When a Ga atom (bonded to 4 O; 2.34 Å from the defect) at interstitial H (charge +1; as a hydroxyl; nearest metals Ga at 2.3 Å, Ga at 2.4 Å, Ga at 2.6 Å, Zn at 2.6 Å and Ga at 3.1 Å) in a-Ga-Zn-O (cation ratio Ga:Zn = 5:1) is calculated with HSE06 on r2SCAN geometries (remark: such values missed their lab check; a learned potential made the glass), the NQCC C_Q for Ga-71 is 19.2 MHz.

When a Ga atom (bonded to 5 O at 1.86 to 2.02 Å) in a-In-Ga-O (cation ratio In:Ga = 1:2) (defect-free, quenched sample 3) is calculated with HSE06 on r2SCAN geometries (remark: such values missed their lab check; a learned potential made the glass), the NQCC C_Q for Ga-71 is 27.1 MHz.

When a Ga atom (bonded to 5 O; 2.81 Å from the defect) at interstitial H (charge -1; as H on metal; nearest metals Ga at 1.7 Å, Ga at 1.9 Å, Ga at 2.8 Å, Ga at 3.2 Å and Ga at 3.3 Å) in amorphous Ga2O3 is calculated with HSE06 on r2SCAN geometries (remark: such values missed their lab check; a learned potential made the glass; usually not the lowest form at this charge), the NQCC C_Q for Ga-71 is 19.7 MHz.

We ran HSE06 on r2SCAN geometries on a Ga atom (bonded to 4 O; 3.62 Å from the defect) at an O vacancy (charge +2; the missing O was bonded to 2 Ga and 1 Zn; nearest metals Ga at 2.3 Å, Zn at 2.4 Å, Ga at 2.6 Å, Ga at 3.5 Å and Ga at 3.6 Å) in amorphous In-Ga-Zn oxide (In:Ga:Zn = 1:4:1) (remark: such values missed their lab check; a learned potential made the glass) and found that its NQCC C_Q for Ga-71 is 7.4 MHz.